compound, symmetry, case, functional, remark, max. atomic spin moment m_s [μ_B]
Mg3VO4, No. 65, -, r2SCAN+rVV10, -, 2.300
Ba3Se2Po, No. 164, "neutral H interstitial, 24 atoms/cell", DFT (r2SCAN), "doubtful: differences from other cells or methods may come from unequal k-meshes, smearings or other settings", 0.412